Simulation summary

## SrCoGa6(112) slab [P4/mmm, No. 123], spin-unpolarized
r²SCAN results
electron work function: 4.16 eV

## TiOF2·2H2O(001) slab [P2_1, No. 4]
r²SCAN+rVV10 results
ionisation energy I at the semilocal level: 6.94 eV
semilocal EA: 3.38 eV

## garnet-type Cd3Ga2Ge3O12
r²SCAN results
ΔE_f: -1.79 eV/atom

## HAsO3 [P1, No. 1]
r²SCAN+D4 results
compression modulus: 77 GPa

## Ta6In3C4 [P-6m2, No. 187], compare: mixture
LDA results
volume in the local-density approximation: 14.26 Å^3/atom
E_f (LDA): -0.523 eV/atom

## PtSi2 [Cmce]
r²SCAN results
net magnetic moment μ: 0.00 μ_B/atom

## NiRh2O4 [Imma]
r²SCAN+U results
V/N: 11.0 Å^3/atom

## Ca3Co4Si4 [I-43m]
r²SCAN results
compression modulus: 113 GPa

## Cs2NaLaH6 [Fm-3m, No. 225]
PBEsol, at the ground state's structure results
estimated depth of the Ce³⁺ 5d level below the conduction band edge: 0.50 eV

## Ru2GeSi [Pmma], (001) surface
r²SCAN results
electron work function: 4.79 eV

## Ba4AsTe2Br [I4/mmm, No. 139]
r²SCAN+rVV10 results
mass per unit volume: 4.88 g/cm³
decomposition energy ΔE_d (compound minus competing phases): 24 meV/atom
cohesive energy per atom: 4.29 eV/atom

## W12O35S [P4mm, No. 99]
HSE06 results
calculated band gap with SOC: 1.60 eV
mass per unit volume: 6.55 g/cm³
decomposition energy ΔE_d (compound minus competing phases): 45 meV/atom

## ScCoPtGa [F-43m, No. 216]
r²SCAN results
mass per unit volume: 10.25 g/cm³
decomposition energy ΔE_d (compound minus competing phases): 89 meV/atom
cohesive energy per atom: 5.09 eV/atom
N(E_F): 0.26 per eV per atom

## TiTa2W5Hg [P4/nmm, No. 129]
r²SCAN results
net magnetic moment μ: 0.00 μ_B/atom

## CsNi12CuZn9As2 [P4/mmm]
PBEsol results
average surface energy of the equilibrium crystal shape: 0.64 J/m2
fraction of the Wulff shape covered by the predominant {hkl} family: 72 %
flatness of the equilibrium crystal shape: 5.02
equilibrium crystal shape (ECS) elongation: 1
degree of sphericity of the equilibrium crystal habit: 0.62
energy of formation for a particle 5 nanometres in size: -0.162 eV/atom

## MnNi2In2(11-20) slab [P-3m1, No. 164]
r²SCAN results
surface energy γ: 1.29 J/m2

## Ba10LaMoSn4P12 [P1]
r²SCAN+rVV10 results
ΔE_f: -1.00 eV/atom

## Ta2Mo2O11(0001) slab [R-3m, No. 166]
r²SCAN+rVV10 results
IP: 9.01 eV

## orthorhombic Cu2GeSe3
HSE06 results
ΔE_f: -0.35 eV/atom
experimental value: formation enthalpy = -173.9 kJ/mol (298 K, EMF)

## KNaMgSnSe4 [C2/c]
r²SCAN+rVV10 results
equilibrium crystal shape (ECS) elongation: 1.13
flatness of the equilibrium crystal shape: 1.4
fraction of the Wulff shape covered by the predominant {hkl} family: 28 %
average surface energy of the equilibrium crystal shape: 0.36 J/m2
energy of formation for a particle 5 nanometres in size: -0.997 eV/atom
degree of sphericity of the equilibrium crystal habit: 0.90

## Fe2AlV3O12 [Cmcm]
r²SCAN+U results
net magnetic moment μ: 0.00 μ_B/atom

## Hf4MoN5 [I4/m, No. 87]
r²SCAN results
mass per unit volume: 12.88 g/cm³
decomposition energy ΔE_d (compound minus competing phases): 110 meV/atom
cohesive energy per atom: 7.10 eV/atom
N(E_F): 0.22 per eV per atom

## Sr2FeTiO6 [I4/m, No. 87], ion: H, by: interstitial, directions: 3
r²SCAN (on a learned potential's structures, which DFT didn't relax again where its forces were small, with any size correction from that potential's own relaxations) results
remark: here with no correction for the supercell's size
3D percolation barrier for interstitial H migration: 0.41 eV

## NiWO4 [P2/c, No. 13]
r²SCAN+U+rVV10 results
net magnetic moment μ: 0.00 μ_B/atom